According to AM05, tetragonal Cs2SrV4O12 (#123) has a me* of 2.29 m0.